Simulation summary

free-standing (101) slab of tetragonal (P42/nmc) Hf0.5Zr0.5O2 with 6 cation layers, indexed on a 3.6 × 3.6 × 5.2 Å cell, Hf and Zr in alternate planes, bare, doped with 1 Ge for Hf per 45 Å² cell, dopants in the second cation layer by PBEsol on r²SCAN+rVV10 geometries (remark: not checked against measurements) => solution energy (taking up rutile GeO2 and giving off monoclinic HfO2) 0.055 eV per Ge, change on doping in the vacuum-level step (face near the dopants minus far face) 0.09 eV
a free-standing (-111) film of 6 cation layers cut from monoclinic (P21/c) ZrO2, bare, doped with 1 Ge for Zr per 44 Å² cell, dopants in the outermost cation layer by PBEsol on r²SCAN+rVV10 geometries (remark: not checked against measurements) => solution energy (taking up rutile GeO2 and giving off monoclinic ZrO2) 0.502 eV per Ge, change on doping in the vacuum-level step (face near the dopants minus far face) -0.11 eV